## methylated amorphous SiO2 (a model of SiOCH), with 2.8 Si-CH3 and 1.4 OH per nm², (ethylcyclopentadienyl)(pyrrolyl)ruthenium adsorbed on a full inhibitor layer of (dimethylamino)trimethylsilane (bound by SiMe3(NMe2) + H* → SiC3H9* + C2H7N; 0.7 per nm²), 1.45 nm² cell, gas at 10 Pa
transition-state theory on ωB97M-V//r2SCAN+rVV10 results
remark: not checked against measurements; one patch of a glass that a learned potential made; the slab may have a lower form; with estimated vibrations
log10 of the equilibrium fractional coverage by the intact molecule at 250 °C, ignoring reactions: -7.4